Simulation summary

RbCa8Ga9Ta2WSi6O42 (C2, #5) by r²SCANh -> formation energy -2.8 eV/atom